DFT results

compound	case	method	remark	log10 of the rate of crossing the barrier in s⁻¹ (from the gas at 1 Torr, per free site, 1000 °C)	log10 of the rate constant of crossing the barrier in s⁻¹ (from the adsorbed state, 400 °C)	log10 of the rate constant of crossing the barrier in s⁻¹ (from the adsorbed state, 600 °C)	log10 of the rate constant of crossing the barrier in s⁻¹ (from the adsorbed state, 800 °C)	log10 of the rate constant of crossing the barrier in s⁻¹ (from the adsorbed state, 1000 °C)
H/Si(001)-(2×1), H-covered everywhere but the reaction site	reaction P(SiH3)3(g) → P(SiH3)2* + SiH3* (dissociative adsorption) at the two atoms of one dimer (bare Si and bare Si), 2.36 nm² surface cell	transition-state theory on HSE06-D3(BJ)//r2SCAN+rVV10 with a ωB97M-V cluster correction	r2SCAN+rVV10 missed its lab check on barriers	4.4	9.4	10.2	10.7	11.0